Computed values

monoclinic ZrO₂ (P2₁/c, No. 14), Hf-La pair (Hf(Zr)–La(Zr)), charge 0, spin 1/2, about C1 symmetry, nucleus: Zr with 7 O at 2.03 to 2.33 Å, 3.9 Å from the atom with the most spin by PBEsol on HSE06 geometries (remark: a lower, rearranged state exists; the isotropic part lacks core polarization) => axial hyperfine parameter b of ⁹¹Zr (defined by A∥ = a + 2b) -3.74 MHz
HfZrO₄ (Pc, No. 7), Hf-site Co, polar orthorhombic phase, Hf and Zr in alternate (001) planes, charge -3, spin 1, about C1 symmetry, nucleus: Zr with 7 O at 1.97 to 2.29 Å, 3.15 Å from the atom with the most spin by DD-PBE0 on HSE06 geometries (remark: hardly checked against measurements for such a metal; the isotropic part lacks core polarization) => axial hyperfine parameter b of ⁹¹Zr (defined by A∥ = a + 2b) 0.84 MHz